[harmonic transition-state theory on RPBE//rev-vdW-DF2] elementary step Al(CH3)3* + * → Al(CH3)2* + CH3* on Al-terminated RuAl(100): log10 of the forward rate constant in s⁻¹ at 200 °C = 4.7, log10 of the forward rate constant in s⁻¹ at 300 °C = 6.3, log10 of the forward rate constant in s⁻¹ at 400 °C = 7.3, log10 of the reverse rate constant in s⁻¹ at 300 °C, per site at unit coverages = 6.7, log10 of the reactive sticking coefficient at 300 °C = -8.3
[harmonic transition-state theory on optB88-vdW//rev-vdW-DF2] F atom transfer from adsorbed MoF6 to the Si-terminated Mo3Si(110) surface, leaving MoF5* (remark: the same calculation in rev-vdW-DF2 missed its lab check on barriers; the barrier may be too low, as DFT didn't follow the whole path): log10 of the forward rate constant in s⁻¹ at 200 °C = 4.2, log10 of the forward rate constant in s⁻¹ at 300 °C = 5.5, log10 of the forward rate constant in s⁻¹ at 400 °C = 6.3, log10 of the reverse rate constant in s⁻¹ at 300 °C, per site at unit coverages = -3.0, log10 of the reactive sticking coefficient at 300 °C = 0.0